Crystal, Symmetry, Theory, Result
LaAsS, #62, r²SCAN, elongation of the equilibrium shape 1.05; flatness of the equilibrium shape 1.292; share of the equilibrium shape on its main form of face 47 %; mean surface energy of the equilibrium shape 0.67 J/m²; formation energy of a 5 nm particle -1.766 eV per atom; sphericity of the equilibrium shape 0.90
Y4TeSe3, #194, r²SCAN+rVV10, shear modulus 37 GPa; Young's modulus 97 GPa
Zr4SiN2(1 3 0) surface, #63, r²SCAN, work function 3.54 eV
GaAgTeS, #9, HSEsol, formation energy -0.48 eV/atom